{"formula": "MgZn2SSe2", "sg": "Cm", "xc": "DFT (PBEsol)", "mean atomic volume [Å³ per atom]": 22.4}
{"formula": "Pb4Se2TeS", "sg": "Cm", "xc": "PET-OMAD-S (machine-learned potential)", "bulk modulus B [GPa]": 47}
{"formula": "GeSbTe3", "sg": "P21/m", "case": "at p = 0.5 GPa", "xc": "rVV10", "remark": "doubtful", "mean density of states in a window of roughly ±0.2 eV centred on EF [states/eV per atom]": 0.640}
{"formula": "Ta2Nb3N5", "sg": "P-6m2", "xc": "LDA (VWN)", "calculated E_gap [eV]": 0.00}
{"formula": "Ba2Bi2O2Te3", "sg": "C2/m", "xc": "DFT (r2SCAN)", "enthalpy of formation [eV per atom]": -1.56}
{"formula": "Pt3Mg2Cu", "sg": "P-3m1", "xc": "hybrid DFT (HSE06)", "enthalpy of formation [eV per atom]": -0.51}
{"formula": "L10 IrMn", "sg": "P4/mmm", "case": "[001] axis strained uniaxially by +0.75%", "xc": "hybrid DFT (HSE06)", "mean density of states in a window of roughly ±0.4 eV centred on EF [states/eV per atom]": 0.773, "largest local magnetic moment (spin contribution) [Bohr magnetons]": 4.200, "strain energy per atom [meV/atom]": 0.270, "uniaxial stress (tension positive) [GPa]": 0.888}
{"formula": "Ba2Au", "sg": "P-3m1", "xc": "hybrid DFT (HSE06)", "mean atomic volume [Å³ per atom]": 51.6}
{"formula": "GaAlP2", "sg": "P21/m", "xc": "DFT (PBEsol)", "Hill shear modulus [GPa]": 47.06, "Young's modulus (Voigt–Reuss–Hill average) [GPa]": 117.6, "Poisson's ratio (Hill)": 0.249, "empirical Vickers hardness estimate [GPa]": 7.107, "isotropic aggregate VP [km/s]": 6.629}
{"formula": "Cu2SiS3", "sg": "Cmc21", "xc": "DFT (r2SCAN)", "minimum optical phonon frequency ω_min at the Γ point (imaginary modes negative) [cm^-1]": 68.88, "average lattice thermal conductivity at room temperature [W m⁻¹ K⁻¹]": 6.002, "direction-averaged lattice contribution to the thermal conductivity at room temperature with every element isotopically pure [W m⁻¹ K⁻¹]": 6.030, "experiment": "thermal conductivity 2.3 W/(m K) (high-temperature form, 300 K)"}
{"formula": "InGa2PBi2", "sg": "P3m1", "xc": "r2SCAN+D3(BJ)", "mean density of states in a window of roughly ±0.2 eV centred on EF [states/eV per atom]": 0.124}
{"formula": "RbNa2H3", "sg": "Immm", "xc": "DFT (r2SCAN)", "remark": "without LO-TO splitting", "highest-frequency Γ mode without LO–TO splitting [cm^-1]": 909}
{"formula": "CsRbThPbS4", "sg": "P2/m", "xc": "DFT (r2SCAN)", "remark": "without LO-TO splitting", "highest-frequency Γ mode without LO–TO splitting [cm^-1]": 289}
{"formula": "AgLaZnIn2", "sg": "I4mm", "xc": "hybrid DFT (HSE06)", "remark": "without LO-TO splitting", "highest-frequency Γ mode without LO–TO splitting [cm^-1]": 204}
{"formula": "Mg2VO3", "sg": "C2/m", "xc": "hybrid DFT (HSE06)", "calculated E_gap [eV]": 2.77}
{"formula": "SnGe5C2", "sg": "Cmm2", "xc": "PET-OMat-S (machine-learned potential)", "remark": "without LO-TO splitting", "highest-frequency Γ mode without LO–TO splitting [cm^-1]": 510}